Simulation summary

At the DFT (PBEsol) level, CuAgPb2N2O2 [#6] (remark: without LO-TO splitting) shows a highest-frequency Γ mode without LO–TO splitting of 674 cm^-1.